r2SCAN molecular dynamics predicts that the recoil ejection of O from the surface of fluorinated monoclinic ZrO2(001) with 7.5 bridging F per nm² (T = 0 K, cell area A = 1.07 nm², E_recoil = 12.27 eV, outward and ⊥ surface, O bound to 3 substrate Zr atoms, height −1.75 Å relative to the topmost atom, single trajectory) has an O restoring force (t = 4.48 fs) of 2.38 eV/Å, an O restoring force (t = 9.2 fs) of 3.66 eV/Å, an O restoring force (t = 13.49 fs) of 4.95 eV/Å, an O restoring force (t = 19.48 fs) of 2.97 eV/Å, an O restoring force (t = 26.56 fs) of 2.60 eV/Å and an O restoring force (t = 33.38 fs) of 2.29 eV/Å.